DFT results

r2SCAN run on neodymium aluminum oxide (NdAlO₃) [#74], interstitial hydrogen atom (remark: may include the filling of a band) finished: E_bind (single H interstitial) = -3.55 eV
r2SCAN run on cobalt iron niobium telluride (Co₃FeNbTe₄) [#8] finished: density = 7.41 g/cm^3, formation energy with respect to competing phases = 148 meV/atom, cohesive energy of the solid = 3.98 eV atom⁻¹
r2SCAN run on KNbO2 [R3m] (remark: no self-trapped carrier was found) finished: energy gain on self-trapping of an excess electron = 0.00 eV
r2SCAN run on Ni6RuZn [P4/mmm] finished: volume = 11.3 Å³ per atom
r2SCAN run on Na₆MgScAl₃SnO₁₂ [#5] finished: total magnetic moment per atom = 0.00 Bohr magnetons per atom
r2SCAN+U+rVV10 run on Cs₂Ni₅Co₂O₆(AsO₄)₂ [#2] finished: density = 5.33 g/cm^3, formation energy with respect to competing phases = 19 meV/atom
r2SCAN+rVV10 run on barium lead telluride (BaPbTe₂) [#166], (0001) surface plane finished: surface formation energy = 0.45 J m⁻²
r2SCAN run on La₈Ge₅Se [#82] finished: formation energy per atom = -1.12 eV atom⁻¹
r2SCAN run on iron palladium boride (Fe₃PdB₂) [#2] finished: density = 8.13 g/cm^3, formation energy with respect to competing phases = 103 meV/atom, cohesive energy of the solid = 5.22 eV atom⁻¹, Fermi-level density of states = 0.50 per eV per atom
r2SCAN run on Ti4CuC3 [P63/mmc] finished: formation energy per atom = -0.75 eV atom⁻¹
r2SCAN run on ordered Hf₀.₅Zr₁.₅Fe₃Al [#156] finished: bulk modulus = 132 GPa
r2SCAN run on PdHg₃ intermetallic [#63] finished: formation energy per atom = -0.03 eV atom⁻¹
r2SCAN run on Mg₉In₁₄GeS₃₂(11̄4) slab [#1] finished: surface formation energy = 0.58 J m⁻²
HSE06+D3 run on HgAuTeI [#51] finished: volume = 31.3 Å³ per atom
r2SCAN run on KZr₃₀Ge₆Si₂N₁₀Te₄ [#38] finished: formation energy per atom = -1.29 eV atom⁻¹
r2SCAN run on LiBaP [P63/mmc], (10-11) surface finished: ionisation energy = 2.58 eV
r2SCAN run on CsCl-type MgPd(110) slab [#221] finished: surface formation energy = 1.19 J m⁻²
r2SCAN+rVV10 run on YCdAsSe [#156] finished: shear modulus = 23 GPa, Young's modulus E = 62 GPa
RPBE run on L12 ErPt₃(111) slab finished: E_ads(O) from RPBE = 0.53 eV, *CO adsorption energy ΔE from RPBE = -1.62 eV, E_ads(O) − E_ads(CO) (RPBE) = 2.15 eV
G0W0 from r2SCAN run on sodium praseodymium telluride (NaPrTe₂) [#140] (remark: 4f levels left out) finished: bandgap calculated with G0W0 = 0.64 eV
r2SCAN run on thulium gold sulfide (TmAuS₂) [#166] finished: density = 6.99 g/cm^3, formation energy with respect to competing phases = 39 meV/atom
HSE06 run on stillwellite-type LaGeBO₅ [#144] finished: calculated band gap Eg = 6.09 eV
HSE06 run on GdCuHg₂Cd₁₂S₁₆ [#121] finished: calculated band gap Eg = 1.45 eV
r2SCAN run on Tl3TaO4 [P63] finished: calculated band gap Eg = 3.16 eV
r2SCAN run on zirconium niobium silicide (ZrNbSi) [#139] finished: formation energy per atom = -0.80 eV atom⁻¹
PBE0 run on Sr₁₆Hf₇GeO₃₂ [#10], spin-restricted finished: density = 6.43 g/cm^3
r2SCAN run on KTlLa₄O₄Te₃ [#65] finished: total magnetic moment per atom = 0.00 Bohr magnetons per atom
optB86b-vdW run on orthorhombic BiSbSe₃ [#62] finished: volume = 27.7 Å³ per atom
PBEsol run on cesium ruthenium rhodium antimonide (Cs₂RuRh₃Sb₄) [#21], (010) surface plane finished: surface formation energy = 0.28 J m⁻²
r2SCANh run on barium copper aluminum selenide (Ba₇CuAl₁₇Se₃₂) [#1] finished: volume = 28.6 Å³ per atom
r2SCAN run on Mn2CoGe [Imm2] finished: formation energy per atom = -0.14 eV atom⁻¹
r2SCAN run on Ga2AlP3 [Cmc21], (310) surface finished: surface formation energy = 0.83 J m⁻²